First-principles data

β-Si3N4(0001) with 6.0 NH2 and 6.0 NH per nm², band of the antisymmetric N-H stretch of NH2 bonded to Si (one mode per cell) at the reacting site after the step N-H* + HfI4 → N-HfI3* + HI, 1.5 nm² cell | rev-vdW-DF2 (remark: such values missed their lab check in r2SCAN+rVV10; the product may have lower forms) | harmonic wavenumber: 3482 cm-1
nickel monosilicide (space group Pnma), Pt_Ni–C_Ni pair (with C off-center), MnP type structure, 96-site supercell, 3.37 Å apart, on lattice sites 2.69 Å apart, sharing 1 host neighbour, C beside 4 Si and 1 Ni | r²SCAN | shortest C-Si distance: 1.89 Å | displacement of C off the lattice site: 0.93 Å
non-crystalline In-Zn oxide of metal composition In:Zn = 1:2, O atom (bonded to 1 In and 3 Zn at 1.97 to 2.16 Å) (the higher in coupling of 2 such), defect-free, quenched sample 4 | r²SCAN with semicore states (remark: such values missed their lab check; a learned potential made the glass) | quadrupole coupling C_Q of ¹⁷O: -2.43 MHz
substitutional Al on the P site in freestanding single-layer black phosphorus | HSE (remark: such values missed their lab check) | transition level above valence band (0/-1): 1.70 eV | transition level below conduction band (0/-1): -0.10 eV | transition level relative to the vacuum level (0/-1): -3.76 eV
elementary step CoCl₂* → CoCl* + Cl* on the Si termination of CoSi₂(111) at 6.3 nm⁻² I precoverage, 1.12 nm² cell | rev-vdW-DF2 (remark: this method puts whole depositions too far uphill; the layer rearranges into a lower form than its reference; the layer has a lower arrangement that the search missed) | reaction energy (each species adsorbed separately): -0.49 eV
adsorbate layer of CH on Ni₂Al₃(101̄1) with Al termination, 1.21 nm² cell | optB88-vdW//rev-vdW-DF2 (remark: not checked against measurements; lies above a mixture of thinner and denser layers in rev-vdW-DF2) | mean formation energy per adsorbate (9.1 per nm², against CH4(g) and H2(g)): 1.03 eV
hexagonal lanthanum sesquioxide (space group P3̄m1), Zr_La–F_O, charge +1, spin 1/2, on the O site with 6 La at a mean 2.73 Å, about C1 symmetry, nucleus: Zr with 5 O at 2.06 to 2.16 Å, part of the defect and with the most spin | DD-PBE0 on HSE06 geometries (remark: not checked against measurements) | quadrupole coupling eQVzz/h of ⁹¹Zr: -68.8 MHz
unsupported (001) nanosheet comprising 6 cationic layers of m-Hf₀.₅Zr₀.₅O₂ (P21/c), Hf and Zr in alternate planes, 2×1 cell, bare, doped with 1 Ce for Hf per 53 Å² cell, dopants in the middle layers | LDA on r²SCAN+rVV10 geometries (remark: not checked against measurements) | solution energy (taking up fluorite CeO2 and giving off monoclinic HfO2): 0.654 eV per Ce
monolayer AgInP₂Se₆ with a CuInP₂S₆-type structure, relaxed from a polar start, dipole pointing down | DFT-LDA (remark: not checked against measurements) | valence band maximum relative to the vacuum above: -5.466 eV | conduction band minimum relative to the vacuum above: -4.576 eV
additional Ar atom in a-Ti₃₇Al₂₇C₃₆, mean over cells, most stable site half filled in equilibrium with ideal Ar gas | r²SCAN (remark: not checked against measurements; a site's energy may be too low, if the glass itself settled; a most stable site has a host atom moved to another place, and a lower one may have been missed; the glass itself settled at a site, which makes this unsure; a learned potential made the glass) | log10 of the gas pressure in bar (25 °C): 66.3 | log10 of the gas pressure in bar (100 °C): 54.3 | log10 of the gas pressure in bar (400 °C): 33.0
the gas-phase protolysis WOCl4 + CH3CH2OH → WO(CH3CH2O)Cl3 + HCl | ωB97X-D3(BJ) | reaction entropy at 298 K and 1 bar: -17.1 J/(mol K) | zero-point contribution to the reaction enthalpy: -9.3 kJ/mol
CH₃OH* → CH₃O* + H* on Mo(321) already carrying 2.7 × 10¹⁴ CH₂CHCH₂/cm², 1.11 nm² cell | optB88-vdW//rev-vdW-DF2 (remark: the same calculation in rev-vdW-DF2 missed its lab check on clean surfaces' barriers) | activation barrier from the adsorbed reactant: 0.11 eV | energy of the transition state less that on the clean surface, both relative to the gas: 0.07 eV
α-cristobalite SiO₂(101) slab bearing 4.9 single silanols (≡Si-OH) per square nanometer of surface, those unreacted O-H bonds that were held in place (5 per cell) around the step O-H* + Hf(NEt2)4 → O-Hf(NEt2)3* + HNEt2, 1.6 nm² cell | finite-field PBEsol (remark: not checked against measurements; the product may have lower forms; each bond is taken as a local mode) | summed infrared intensity of their stretches (after the step, field normal to the surface): 37 km/mol
non-crystalline In-Ga oxide of metal composition In:Ga = 3:1, O atom (neighbours Ga at 1.93 Å (which has 5 O), In at 2.12 Å (6 O), In at 2.16 Å (6 O), In at 2.33 Å (5 O); 2.7 Å from the defect) at an O vacancy holding one H (charge +1; as H on metal; the missing O was bonded to 3 In and 1 Ga; nearest metals In at 2.1 Å, Ga at 2.2 Å, In at 2.2 Å, In at 2.5 Å and In at 3.4 Å) | LAK ΔSCF on r²SCAN geometries (remark: not checked against measurements; a learned potential made the glass; without the cell's charged background, about 0.2 eV higher per unit of positive charge) | core-level O 1s binding-energy shift (relative to its element's mean in the defect-free film): 0.25 eV
W(NtBu)2(NMe2)2 adsorbed on amorphous Al2O3 with 7.2 F per nm², coverage 0.45 per nm², intact | HSE06-D3//r²SCAN+rVV10 (remark: not checked against measurements; one small patch, and a learned potential made the glass; the surface is metastable, as it has a lower form) | adsorption energy (negative if bound): -2.26 eV
amorphous indium gallium zinc oxide with an atomic ratio of In:Ga:Zn = 3:1:2, Zn atom (bonded to 5 O and 1 H; to 5 O without the defect; 1.81 Å from the defect) at an O vacancy with one H 2.3 Å away (charge -1; as H on metal; the missing O was bonded to 3 In and 1 Ga; the metals nearest to the vacant site are Ga at 1.8 Å, In at 2.1 Å, In at 2.3 Å, In at 2.7 Å and Zn at 3.0 Å) | r²SCAN (remark: such values missed their lab check; a learned potential made the glass; the structure isn't a minimum in HSE06; it may ionize in a larger cell; metals trap two of the electrons, and in HSE06 such forms are almost never as stable as charge +1) | quadrupole coupling C_Q of ⁶⁷Zn: -15.9 MHz | field-gradient asymmetry η: 0.14
Al₂O₃ on SiO₂ (both amorphous), Si atom (bonded to 4 O at 1.59 to 1.83 Å; 2.3 Å from the defect's centre; 2.2 Å into the amorphous SiO2 from the interface) at an O vacancy (charge +2; 3.1 Å into the amorphous SiO2 from the interface) in a stack | HSE06 ΔSCF (remark: atoms' shifts narrowly missed their lab check; one small model of the interface; atoms move off their sites; the frozen core made Si's shifts 12% too large in test molecules; not converged with the cell's size) | core-level Si 2p binding-energy shift (relative to the same atom without the defect): 1.83 eV
CCHCHCHC on Al/Co-terminated CoAl(110) with 13.2 preadsorbed Al atoms/nm², 0.91 nm² cell | rev-vdW-DF2 | shortest bond from adsorbate C to surface Al: 1.97 Å | longest C-C bond length within the adsorbate: 1.42 Å | longest C-H bond length within the adsorbate: 1.10 Å
HfF₄ (1̄11) surface, top Hf atom (originally bonded to 6 F) carrying 1 OCH3 (the surface has 1 F fewer), 1.78 nm² cell | r²SCAN+rVV10 | Bader charge of the Hf atom: 2.82 e | total Bader charge of the ligands: -0.54 e | outward displacement of the Hf atom: 0.01 Å | length of the Hf atom's shortest bond to the surface: 2.09 Å | number of the Hf atom's remaining bonds to the surface: 4
reaction Ti(N(CH3)2)3(NH3)(Cp)* → Ti(N(CH3)2)3(Cp)* + NH3* on N/Ti-terminated TiN(100) | rev-vdW-DF2 (remark: this method puts whole depositions too far uphill) | reaction energy (each species adsorbed separately): -0.16 eV
gaseous Al(SiCl3)Cl2, name: dichloro(trichlorosilyl)aluminium | G0W0@ωB97X-D3(BJ)//ωB97X-D3(BJ) | binding energy of occupied level 1 (counted from the highest, with levels of like energy grouped): 10.7 eV
fluorine-terminated silicon (110) with one Si-F bond per top-layer atom, etch step (*Si)SiF3 + H2O(g) → *SiH + SiF3(OH)(g) (H2O breaking the last Si-Si back bond; once the site has reacted with 2 F2), 1.25 nm² cell | HSE06-D3(BJ)//r²SCAN+rVV10 (remark: r2SCAN+rVV10 missed its lab check on barriers; may include the relief of strain in an etched pit) | reverse barrier (from the adsorbed products): 3.19 eV
baddeleyite (zirconium(IV) oxide), Nb_Zr–N_O, charge -1, spin 1/2, on the O site with 4 Zr at a mean 2.21 Å, about C1 symmetry | HSE | net spin on all the N atoms: 0.01 electrons | net spin on all the Nb atoms: 0.77 electrons | net spin on all the O atoms: 0.17 electrons | net spin on all the Zr atoms: 0.06 electrons
aqueous cleavage of the Si-O bond of Si(OH)3-OH by water (helped by acetic acid), 3 further explicit waters, etchant at 1 mol/L, associative path | ωB97M-V/C-PCM//B3LYP-D4 (remark: this method missed its lab check) | Gibbs energy of the reactant complex relative to the separated reactants (25 °C): 15.3 kJ/mol | Gibbs energy of the first transition state relative to the separated reactants (Si-O forms and 2 H transfers, 25 °C): 75.0 kJ/mol | Gibbs energy of the intermediate relative to the separated reactants (adduct, 25 °C): 51.2 kJ/mol | Gibbs energy of the second transition state relative to the separated reactants (Si-O breaks, 25 °C): 50.5 kJ/mol | Gibbs energy of the product complex relative to the separated reactants (25 °C): 16.2 kJ/mol
aqueous conversion of [La(C6H4O2)(OH)(H2O)4] (distorted pentagonal bipyramidal, singlet, ligand bound by 2 phenolic O) to [La(C6H4O2)(OH)(H2O)5] (dodecahedral, singlet, ligand bound by 2 phenolic O), balanced by liquid water; ligand, in any protonation state: catecholate | LC-ωPBE-D3(BJ)/SMD//B3LYP-D4 with no outer waters (remark: not checked against measurements) | standard Gibbs energy change at 25 °C: 14.0 kJ/mol
NF₃ on defective single-layer MoS₂ (unsupported), with 1 in 16 S sites of the top S layer vacant, coverage 0.72 per nm², intact | RPBE-D3//r²SCAN+rVV10 (remark: not checked against measurements; at best metastable, as a reacted form is lower in r2SCAN+rVV10) | adsorption energy (negative if bound): -0.14 eV
interstitial H defect in the near-interface region of an amorphous Al₂O₃/bixbyite In₂O₃(001) stack, 2.6 Å into the bixbyite In2O3 from interface 2, bonded to 1 O at charge +1, bonded to 1 Al + 1 In at charge -1 | r²SCAN (remark: one site in one model; one charge is only metastable; the same calculation in HSE06 missed its lab check) | transition level above valence band of bixbyite In2O3 (+1/0): 4.49 eV
reaction ZrCpCl2* → ZrCpCl* + Cl* on Al-terminated D023-ZrAl3(110) | harmonic transition-state theory on rev-vdW-DF2 (remark: this method missed its lab check on barriers) | log10 of the forward rate constant in s⁻¹ (200 °C): 8.8 | log10 of the forward rate constant in s⁻¹ (300 °C): 9.5 | log10 of the forward rate constant in s⁻¹ (400 °C): 10.0 | log10 of the backward rate constant in s⁻¹ (300 °C, per site at unit coverages): 7.5
clean monoclinic HfO₂(001) surface, N atom (bonded to N, and to O and Hf of the surface) of intact adsorbed N2O, coverage 0.95 per nm² | r²SCAN ΔSCF on r²SCAN+rVV10 geometries (remark: not checked against measurements; the surface is metastable, as it has a lower form; less sure, as electrons probably drifted into a level that the hole pulls down) | core-level N 1s binding-energy shift (relative to N bonded to N in gaseous N2O): -1.51 eV | final-state (screening) part of the N 1s shift (relative to N bonded to N in gaseous N2O): -2.87 eV
reaction CO* → C* + O* on Si-terminated ZrSi2(021) (axes c < a < b) | RPBE//rev-vdW-DF2 | activation barrier from the adsorbed reactant: 1.22 eV | energy of the transition state relative to the gas-phase reactant: 0.52 eV
m-phase HfO₂(001) on an amorphous SiO₂ layer, Si atom (bonded to 4 O at 1.58 to 1.80 Å; 3.1 Å from the defect's centre; 3.8 Å into the amorphous SiO2 from the interface) at an O vacancy (charge +2; 2.0 Å into the amorphous SiO2 from the interface) in a stack | r²SCAN ΔSCF on HSE06 geometries (remark: atoms' shifts narrowly missed their lab check; one small model of the interface; atoms move off their sites; the frozen core made Si's shifts 12% too large in test molecules) | core-level Si 2p binding-energy shift (relative to the same atom without the defect): 1.89 eV
rhombohedral perovskite lanthanum aluminium oxide, N_O center, net spin 0 μB at charge +3 and 1 μB at charge +2, in a metastable form at charge +2 | HISS + one-dimensional multiphonon theory with HSE06 coupling (remark: it has rearranged away from the named sites; one charge is never the lowest (negative U); from an extrapolated curve; near or past the s-wave limit, so it only shows fast capture; such values missed their lab check badly, and real capture can be far faster) | direct multiphonon capture cross-section at 300 K (electron capture at charge +3): 2.7e-13 cm²